{"formula": "amorphous In-Ga-Zn oxide (In:Ga:Zn = 1:1:2)", "case": "Ga atom (bonded to 4 O at 1.81 to 1.88 Å), defect-free, quenched sample 8", "xc": "r2SCAN", "remark": "such values missed their lab check; a learned potential made the glass", "⁷¹Ga quadrupolar coupling constant C_Q [MHz]": -12.4, "electric-field-gradient (EFG) asymmetry η": 0.35}
{"formula": "a-InGaZnO (In:Ga:Zn = 1:3:6)", "case": "Zn atom (bonded to 4 O at 1.93 to 2.11 Å), pristine structure from quench run 8", "xc": "r2SCAN", "remark": "such values missed their lab check; a learned potential made the glass", "⁶⁷Zn quadrupole coupling constant (C_Q) [MHz]": -23.8, "electric-field-gradient (EFG) asymmetry η": 0.69}